crystal, symmetry, method, Ir 5d orbital occupancy per atom, DOS-weighted average of E − E_F over occupied Ir 5d states [eV], O 2p orbital occupancy per atom, DOS-weighted average of E − E_F over occupied O 2p states [eV]
Ca3LaMn2Ir2O12, "P1, #1", r2SCAN+U, 6.5, -4.25, 5.0, -4.00